We ran GW (G₀W₀@PBE) on ordered Ga0.5Al0.5Sb in R3m and found that its calculated E_gap is 0.64 eV. We ran DFT-LDA on Mn2NiCuSb2 in R3m ([0001] axis strained uniaxially by +1.6%) and found that its calculated E_gap is 0.00 eV. When tin dioxide in P42/nmc is calculated with PET-OMAD-S+D3(BJ) (machine-learned potential) (remark: doubtful: the cell is unstable against strain in DFT), the elastic constant C11 is 271.8 GPa, the elastic constant C12 is 253.0 GPa, the elastic constant C13 is 78.59 GPa, the elastic constant C33 is 211.6 GPa and the elastic constant C44 is -14.98 GPa. We ran DFT (PBEsol) on ordered Hf0.2Zr0.8N in Immm and found that its cell volume per atom is 11.7 Å³/atom. When CdCoO3 in P4/mmm (relaxed from P4/mmm) is calculated with DFT (PBEsol), the net spin moment is 0.48 μ_B/atom. When ordered Ge0.375Si0.625 in Amm2 is calculated with DFT (PBEsol), the maximum first-shell Ge–neighbour separation r_max is 2.434 angstrom. We ran MACE-MPA-0 (machine-learned potential) on VMo2CrN4 in P-6m2 and found that its incompressibility is 381 GPa. When MnFeNi in P3m1 ([0001] axis strained uniaxially by -0.75%) is calculated with DFT (PBEsol), the strain averaged over the two transverse directions is 0.146 %.